Calculated properties

SrCaF4 (P4/mmm) | PBEsol's bands and phonons, by Fröhlich's formula | Fröhlich coupling α of the more strongly coupled carrier 9.0